| Crystal | Space group | System | Functional | Remark | Shortest distance from Ga to its first shell of neighbours [Å] |
|---|---|---|---|---|---|
| LiGaSSe | I2₁2₁2₁, orthorhombic | -3% biaxial strain in the (010) plane | HSE06 | doubtful: two programs disagree under PBEsol | 2.281 |